We ran HSE06 ΔSCF on r²SCAN+rVV10 geometries on a C atom (bonded to 3 C and Hf; one of 2 alike) of intact adsorbed Hf(MeCp)2Me(OMe) on hydroxylated monoclinic ZrO2(-111), with 4.5 bridging OH per nm² (coverage 0.75 per nm²) (remark: not checked against measurements) and found that its core-level C 1s binding-energy shift (relative to C bonded to 3 C and Hf in gaseous Hf(MeCp)2Me(OMe)) is -0.66 eV. We ran r²SCAN ΔSCF on r²SCAN+rVV10 geometries on a C atom (bonded to 3 H, and to Hf of the surface) of intact adsorbed AlMe3 on fluorinated (-111) surface of monoclinic HfO2 with 18.3 F atoms per nm² (surface concentration Γ = 0.76 nm⁻²) (remark: not checked against measurements; the surface is metastable, as it has a lower form; partly dissociated, with a bond stretched by over 18%; at best metastable, as a reacted form is lower; a bond of the surface opens) and found that its core-level C 1s binding-energy shift (relative to C bonded to 3 H and Al in gaseous AlMe3) is 0.69 eV, its initial-state part of the C 1s shift (relative to C bonded to 3 H and Al in gaseous AlMe3) is 2.30 eV and its final-state (screening) part of the C 1s shift (relative to C bonded to 3 H and Al in gaseous AlMe3) is -1.61 eV. We ran HSE06 ΔSCF on r²SCAN+rVV10 geometries on a C atom (in C5H7O2; bonded to H and 2 C) of reacted acetylacetone (enol) (split into C5H7O2 (on Al) and H (on O)) on clean amorphous Al2O3 surface (surface concentration Γ = 0.90 nm⁻²) (remark: not checked against measurements; one small patch, and a learned potential made the glass; other products may be lower) and found that its core-level C 1s binding-energy shift (relative to C bonded to H and 2 C in gaseous Hacac) is 0.43 eV. We ran r²SCAN ΔSCF on r²SCAN+rVV10 geometries on a C atom (in C6H17HfN2; bonded to 3 H and N; 3.9 Å above the adsorbate-free surface's top heavy atom) of the adsorbed product of the step O-Hf(NEtMe)3* + H2 → O-HfH(NEtMe)2* + HNEtMe (earlier: Hf(NEtMe)4 binds at O-H and loses NEtMe as HNEtMe) on silanol-terminated SiO2 (α-cristobalite, (101) face) with 4.9 single ≡Si–OH sites per nm² (surface concentration Γ = 0.61 nm⁻²) (remark: not checked against measurements; the product may have lower forms) and found that its core-level C 1s binding-energy shift (relative to C bonded to 3 H and N in gaseous Hf(NEtMe)4, a mean over 4 such atoms) is -0.10 eV, its initial-state part of the C 1s shift (relative to C bonded to 3 H and N in gaseous Hf(NEtMe)4, a mean over 4 such atoms) is 0.25 eV and its final-state (screening) part of the C 1s shift (relative to C bonded to 3 H and N in gaseous Hf(NEtMe)4, a mean over 4 such atoms) is -0.35 eV.